LDA + Kubo-Greenwood on PBEsol geometries gives random substitution of iridium by platinum in Ir (No. 225) (N_defects/N_sites = 5.8/100, static ions, directional average) (remark: spin-orbit coupling, which is left out, would probably raise it) a residual resistivity ρ_0 of 3.4 micro-ohm cm and a specific residual resistivity of the defects ρ_0/c of 0.59 μΩ cm per % of sites.

r2SCAN+rVV10 gives the etch step (*N)2(*NH)SiF + H2O(g) → (*N)2SiF(OH)···*NH2 (H2O adding across the Si-N back bond (to *NH)) on a-Si3N4 with 4.3 NH2/nm² and 4.3 NH/nm² (initial Si coordination: F 1.61, N 1.70, N 1.78, N 1.82 Å, cell area 1.16 nm²) (remark: not checked against measurements; one patch of a glass that a learned potential made; one site of one small amorphous model; the surface is metastable, as it has a lower form) a reactant adsorption energy (negative if bound) of -0.71 eV.

r2SCAN+rVV10 on rev-vdW-DF2 geometries predicts that an ordered monolayer of the carboxylic acid C9H18O2 (R-COOH → RCOO* + H*, R = octyl, H* on a surface anion) on unpassivated (110) face of rutile-structured SnO2 (3.11 molecules per square nanometre, with 2 in the computational cell) (remark: not checked against measurements; sensitive to the slab's thickness) has a per-molecule reaction energy ΔE_r (from the uncoated surface and gaseous reactant, ΔE_r < 0 favorable) of -3.20 eV.

HISS gives O vacancy near the amorphous Al2O3/amorphous SiO2 interface (5.2 Å into the amorphous Al2O3 from interface 1, total charge 0, reaction: among the atoms of the O vacancy + H2, a step that breaks Al-O, Al-H, Al-H, Al-O, Al-H and Al-O and forms Al-O, Al-O, Al-O and Al-H) (remark: one path at one site in one model; not checked against measurements) an E_IS relative to neutral site + H2(g) of -1.43 eV.

RPBE//rev-vdW-DF2 predicts that H2_ad → 2 H_ad on Mo(110) with a preadsorbed F layer of 10.7 atoms nm⁻² (supercell area of 1.12 nm²) (remark: the layer has a lower arrangement that the search missed; any barrier to entering the layer is left out) has an apparent activation barrier, referenced to the gas-phase reactant of 0.24 eV.

RPBE on rescaled rev-vdW-DF2 geometries gives a layer of atomic F on the Al-terminated NiAl(100) surface (4.5 F atoms/nm²) (remark: the same calculation in rev-vdW-DF2 missed its lab check on pure metals; the clean slab may be magnetic; metastable, as a structure with another adatom moved lies lower) an E_ads per F atom vs. gas-phase HF − ½ H2, negative when exothermic of -1.87 eV.

HSE06 on r2SCAN geometries gives a Ga atom (bonded to 5 O; 3.73 Å from the defect) at interstitial H (charge +1; as a hydroxyl; nearest metals Ga at 2.4 Å, Ga at 2.5 Å, Ga at 2.7 Å, Ga at 3.0 Å and Ga at 3.5 Å) in Ga2O3 in the amorphous state (remark: such values missed their lab check; a learned potential made the glass; includes a lasting rearrangement of the glass) a ⁷¹Ga quadrupole coupling constant (C_Q) of -26.6 MHz.

r2SCAN meta-GGA predicts that 3C-SiC (F-43m) with Zn on 1.56% of the C sites (7.6×10²⁰ cm⁻³) (periodic array of neutral dopants, at the undoped r2SCAN lattice, no spin-orbit coupling) (remark: not checked against measurements) has a percentage contribution of zinc to the conduction band minimum (CBM) of 1.8 % and a conduction band edge spin splitting (minority minus majority) of 0.017 eV.

ωB97X-D3(BJ) predicts that the reactant complex of the gas-phase protolysis In(CH3)3 + (CH3)3CNH2 → In((CH3)3CNH)(CH3)2 + CH4 (singlet) has a distance between the In and C atoms whose bond is broken in the reaction of 2.17 angstrom, a bond order (Mayer) of the In–C bond broken on going from reactants to products of 1.03, a distance between the H and N atoms whose bond is broken in the reaction of 1.02 angstrom, a bond order (Mayer) of the H–N bond broken on going from reactants to products of 0.96, a d(In–N) for the bond formed by the reaction of 2.40 angstrom and a Mayer bond order of the new In–N bond made by the reaction of 0.25.

RPBE gives interstitial O at the Σ3 (112)[1-10] symmetric tilt grain boundary in L12 Al3Sc (0.61 solute atoms per nm²) (remark: not checked against measurements) an E_seg (best site, relative to the matching site in bulk Al3Sc, negative if bound) of -1.03 eV.

HSE06 ΔSCF on r2SCAN geometries gives a defect pair of a beryllium-for-aluminum substitution and a silicon-for-aluminum substitution in AlN (charge 0, atom: N with 1 Si at 1.74 Å, 2 Al at 1.91 to 1.92 Å and 1 Be at 2.01 Å, 1.7 Å from the defect) (remark: such values missed their lab check) a N 1s core-level shift relative to the perfect crystal of 0.18 eV.

r2SCAN with a full core hole predicts that an O atom (neighbours Zn at 1.91 Å (which has 4 O), Zn at 1.91 Å (4 O), Zn at 1.96 Å (4 O), Zn at 2.30 Å (5 O); 2.58 Å from the defect) at an O vacancy (charge +2; the missing O was bonded to 1 In and 2 Zn; nearest metals Zn at 2.2 Å, Zn at 2.3 Å, In at 2.4 Å, Zn at 3.1 Å and In at 3.1 Å) in a-In–Ga–Zn–O with cation ratio In:Ga:Zn = 2:1:3 (remark: such values missed their lab check; a learned potential made the glass) has an O K-edge absorption onset shift relative to the same atom without the defect of -0.27 eV and an O K-edge absorption centroid shift relative to the same atom without the defect of 0.03 eV.

r2SCAN meta-GGA gives an O atom (bonded to 3 In; 3.62 Å from the defect) at an O vacancy (charge 0; the missing O was bonded to 4 In; nearest metals In at 1.9 Å, In at 2.3 Å, In at 2.5 Å, In at 2.7 Å and Zn at 3.1 Å) in amorphous In-Zn oxide (In:Zn = 5:1) (remark: not checked against measurements; a learned potential made the glass; it may ionize in a larger cell; with the core hole its sign may differ) an O 1s binding energy shift in the initial-state approximation, relative to the O mean in the pristine film of -0.23 eV and a change in the atom's initial-state O 1s binding energy on introducing the defect of -0.20 eV.

r2SCAN meta-GGA predicts that a Ga atom (bonded to 4 O; 3.81 Å from the defect) at interstitial H (charge -1; as H on metal; nearest metals Zn at 1.7 Å, Ga at 1.7 Å, Zn at 2.8 Å, Ga at 3.1 Å and Ga at 3.1 Å) in amorphous GaZnO_x (Ga/Zn = 5/1) (remark: such values missed their lab check; a learned potential made the glass; usually not the lowest form at this charge) has a ⁷¹Ga quadrupole coupling constant (C_Q) of -17.4 MHz and an electric field gradient asymmetry parameter of 0.69.

ωB97M-V/SMD//B3LYP-D4 gives the aqueous cleavage of the Si-Si bond of SiH(SiH3)2-SiH3 (a cluster model of silicon) by HF2⁻ (6 further explicit waters, etchant at 1 mol/L, associative path) (remark: this method missed its lab check) a reactant complex (RC) electronic energy relative to infinitely separated reactants of -18.7 kJ/mol, a ΔE‡_el (separated reactants → TS1, Si-F bond formation) of 34.5 kJ/mol, a first-intermediate (adduct) electronic energy relative to the free reactants of 24.5 kJ/mol, an electronic energy change from the isolated reactants to the second intermediate (bond cleaved, center bearing a new group) of 67.1 kJ/mol, a ΔE_el for separated reactants → TS3 (2 H transferred) of 82.7 kJ/mol and an electronic energy of the product complex relative to the isolated reactants of -84.9 kJ/mol.

ωB97M-V//ωB97X-D3(BJ) predicts that vapor-phase BCl2(NC4H8) splitting into neutral BCl2 and NC4H8 fragments (ligand: pyrrolidino) (remark: not checked against measurements) has a bond dissociation energy at 0 K of 5.47 eV.

DD-PBE0 on HSE06 geometries gives Na on Al's site in alpha-Al2O3 (R-3c) (charge 0, spin 1, about C1 symmetry, nucleus: Na with 6 O at 2.04 to 2.24 Å, part of the defect, 2.1 Å from the atom with the most spin) a ²³Na nuclear quadrupole coupling constant of -5.94 MHz and a spin density integrated over the atom's Voronoi cell of 0.028 electrons.

r2SCAN+rVV10//rev-vdW-DF2 gives the reaction NiCp2(g) + H2(g) → Ni(s) + 2 CpH(g) (remark: this method missed its lab check, putting depositions too far uphill) a ΔE_elec of reaction of -0.54 eV, a Gibbs free energy of reaction at 200 °C and 1 bar partial pressure of each gas of -0.52 eV, a Gibbs free energy of reaction at 300 °C and 1 bar partial pressure of each gas of -0.55 eV and a Gibbs free energy of reaction at 400 °C and 1 bar partial pressure of each gas of -0.56 eV.

HSE06 hybrid DFT gives a defect pair of a fluorine-for-oxygen substitution and a scandium-for-hafnium substitution in baddeleyite-type HfO2 (lowest-energy configuration for each charge state) (remark: not checked against measurements) a relaxation volume of the defect with charge +1, electron chemical potential at the VBM of 0.6 Å^3 and a relaxation volume in charge state +1 with the Fermi level at the conduction band minimum of 0.7 Å^3.

HSE06 hybrid DFT gives Ti on Zr's site in monoclinic ZrO2 (P21/c) (charge -1, spin 1/2, about C1 symmetry, nucleus: Ti with 7 O at 2.03 to 2.34 Å, part of the defect and with the most spin) (remark: transition-metal guests' couplings missed their lab check; much of the isotropic part may be the PAW potential's error; the orbital term is left out, and may be large) an isotropic hyperfine parameter a for ⁴⁷Ti of 43.3 MHz.

HSE06 on r2SCAN geometries predicts that an O atom (bonded to 2 Ga and 1 Zn; 3.70 Å from the defect) at an O vacancy with one H 2.5 Å away (charge -1; as H on metal; the missing O was bonded to 2 In and 2 Zn; the metals nearest to the vacant site are In at 1.7 Å, Zn at 1.8 Å, In at 2.1 Å, Zn at 2.3 Å and Ga at 3.4 Å) in amorphous InGaZnO4 of low density (5.24 g/cm³) (remark: such values missed their lab check; a learned potential made the glass; it may ionize in a larger cell; metals trap two of the electrons, and in HSE06 such forms are almost never as stable as charge +1) has a NQCC C_Q for ¹⁷O of 4.50 MHz.

a mean-field microkinetic model on RPBE//rev-vdW-DF2 (worse than guessing on published processes) predicts that thermal ALD of ZrAl3 on Al-terminated D023-ZrAl3(110) from ZrCpCl3, then AlH3(N(CH3)3) (doses: 10 Pa for 2 s then 100 Pa for 10 s, with 5 s purges) (remark: this model missed its lab check; the model has no sink for the precursor's carbon, so any that stays limits growth; the cycles deposit an excess of the co-reactant's metal; the co-reactant alone keeps depositing its own metal) has a net Al gain per ALD cycle at a substrate temperature of 400 °C of 5.9e+06 atoms/nm² and a net Zr gain per ALD cycle at a substrate temperature of 400 °C of 0.00 atoms/nm².

r2SCAN+rVV10 predicts that a chromium-for-magnesium substitution in ordered Mg0.75Cd0.25Te (No. 215) (ordered phase of the alloy) has a shortest Cr–Te bond length, q = +2 of 2.60 angstrom, a Cr off-site displacement, q = +2 of 0.02 angstrom, a shortest Cr–Te bond length, q = +1 of 2.67 angstrom, a Cr off-site displacement, q = +1 of 0.09 angstrom, a shortest Cr–Te bond length, q = 0 of 2.73 angstrom and a Cr off-site displacement, q = 0 of 0.02 angstrom.

PBEsol ΔSCF on r2SCAN+rVV10 geometries predicts that a Cl atom (bonded to Si of the surface; Cl-surface Si 2.06 Å) of reacted Cl2 (split into 2 × Cl (on Si)) on Cl-terminated Si0.5Ge0.5(100)-(2×1) (one Cl per dimer atom) (coverage 0.82 × 10¹⁴ cm⁻²) (remark: one random arrangement of the alloy; other products may be lower) has a Cl 2p3/2 binding energy (referenced to the vacuum level of the adsorbate-free surface, calibrated to one measured line) of 204.67 eV.